First-principles data

LAK on r²SCAN geometries predicts that a Ga atom (bonded to 4 O; 3.70 Å from the defect) at an O vacancy (charge +2; the missing O was bonded to 1 Ga and 2 Zn; nearest metals Ga at 2.0 Å, Ga at 3.0 Å, Zn at 3.0 Å, Zn at 3.0 Å and Ga at 3.1 Å) in a-InGaZnO4 cooled at a rate of 270 × 10¹² K/s (remark: such values missed their lab check; a learned potential made the glass; includes a lasting rearrangement of the glass) has a ⁷¹Ga quadrupole coupling constant (C_Q) of -21.3 MHz.

HSE06 on r²SCAN geometries gives a Ga atom (bonded to 4 O; to 5 O without the defect; 3.67 Å from the defect) at an O vacancy holding one H (charge +1; as H on metal; the missing O was bonded to 3 Ga; nearest metals Ga at 1.7 Å, Ga at 1.9 Å, Ga at 2.1 Å, Ga at 3.3 Å and Ga at 3.4 Å) in amorphous-phase Ga2O3 (remark: such values missed their lab check; a learned potential made the glass) a ⁷¹Ga quadrupole coupling constant (C_Q) of 18.1 MHz.

r2SCAN gives a Ga atom (bonded to 4 O; 3.91 Å from the defect) at interstitial H (charge -1; as H on metal; nearest metals Zn at 1.7 Å, Zn at 1.7 Å, Zn at 2.4 Å, Zn at 3.1 Å and In at 3.1 Å) in amorphous In-Ga-Zn-O (In:Ga:Zn = 1:3:2) (remark: such values missed their lab check; a learned potential made the glass; usually not the lowest form at this charge) a ⁷¹Ga quadrupole coupling constant (C_Q) of 15.9 MHz and an asymmetry parameter η of the electric field gradient tensor of 0.53.